SrAu$_{2}$GaAl in #119
functional: MACE-MPA-0 (machine-learned potential)
elastic constant C44: 29.26 GPa
Poisson's ratio (Hill average): 0.347
longitudinal speed of sound in a polycrystal: 3.190 km/s
transverse speed of sound in a polycrystal: 1.546 km/s
elastic Debye temperature: 184.1 K

W$_{4}$Ag in #87
functional: EAM (force field)
elastic constant C44: 133.2 GPa
Poisson's ratio (Hill average): 0.295
longitudinal speed of sound in a polycrystal: 4.946 km/s
transverse speed of sound in a polycrystal: 2.666 km/s
elastic Debye temperature: 347.9 K

Ta$_{3}$Fe$_{2}$Au in #123
functional: PET-OMat-S (machine-learned potential)
elastic constant C44: 81.96 GPa
Poisson's ratio (Hill average): 0.355
longitudinal speed of sound in a polycrystal: 4.374 km/s
transverse speed of sound in a polycrystal: 2.072 km/s
elastic Debye temperature: 279.2 K

Mg$_{3}$Zn$_{3}$Se$_{4}$Te$_{2}$ in #156
functional: PET-OMAD-S (machine-learned potential)
elastic constant C44: 12.76 GPa
Poisson's ratio (Hill average): 0.346
longitudinal speed of sound in a polycrystal: 3.986 km/s
transverse speed of sound in a polycrystal: 1.935 km/s
elastic Debye temperature: 217.8 K

Ta$_{4}$C$_{3}$ in #166, at the lattice parameters of Hf$_{4}$C$_{3}$
functional: SevenNet-l3i5 (machine-learned potential)
elastic constant C44: 81.58 GPa
Poisson's ratio (Hill average): 0.257
longitudinal speed of sound in a polycrystal: 4.545 km/s
transverse speed of sound in a polycrystal: 2.599 km/s
elastic Debye temperature: 354.6 K

Ga$_{4}$NPAs$_{2}$ in #115
functional: PET-MAD-S 1.6 (machine-learned potential)
elastic constant C44: 66.98 GPa
Poisson's ratio (Hill average): 0.246
Vickers hardness (empirical estimate): 8.055 GPa
longitudinal speed of sound in a polycrystal: 5.510 km/s
transverse speed of sound in a polycrystal: 3.199 km/s
elastic Debye temperature: 397.0 K

NbRuCo4 in F-43m
functional: PBEsol
elastic constant C44: 114.2 GPa
largest spin moment on one atom: 1.342 μB
magnetocrystalline anisotropy (positive for an easy axis): 0.000 meV/atom
magnetocrystalline anisotropy per volume (positive for an easy axis): 0.000 MJ/m³
orbital moment of the most magnetic element: 0.066 μB
Poisson's ratio (Hill average): 0.303

Rb$_{2}$PbBr$_{2}$I$_{2}$ in #139
functional: WC
elastic constant C44: -0.90 GPa

Nb$_{4}$Au$_{3}$ in #191
functional: PET-MAD-S 1.6 (machine-learned potential)
elastic constant C44: 69.18 GPa
Poisson's ratio (Hill average): 0.333
longitudinal speed of sound in a polycrystal: 4.751 km/s
transverse speed of sound in a polycrystal: 2.378 km/s
elastic Debye temperature: 303.8 K

Mg$_{4}$ZrAg$_{5}$ in #123
functional: SevenNet-0 (machine-learned potential)
elastic constant C44: 30.10 GPa
Poisson's ratio (Hill average): 0.408
longitudinal speed of sound in a polycrystal: 3.631 km/s
transverse speed of sound in a polycrystal: 1.433 km/s
elastic Debye temperature: 181.3 K

In$_{4}$P$_{2}$AsSb in #156
functional: PBEsol
elastic constant C44: 20.80 GPa
Poisson's ratio (Hill average): 0.309
Vickers hardness (empirical estimate): 3.662 GPa
longitudinal speed of sound in a polycrystal: 4.081 km/s
transverse speed of sound in a polycrystal: 2.146 km/s
elastic Debye temperature: 234.4 K

V2PdAu in P4/mmm
functional: PET-OMat-S (machine-learned potential)
elastic constant C44: 108.9 GPa
Poisson's ratio (Hill average): 0.291
longitudinal speed of sound in a polycrystal: 4.990 km/s
transverse speed of sound in a polycrystal: 2.707 km/s
elastic Debye temperature: 366.4 K